{"compound": "tetragonal YMn₂SiP", "space_group": "I4mm", "method": "LDA", "computed energy band gap [eV]": 0.0}
{"compound": "FeGa2Te4", "space_group": "P-42m", "method": "r²SCAN", "remark": "not the ground state; doubtful: the gap is so narrow that the bands may be crossed or inverted", "computed energy band gap [eV]": 0.1}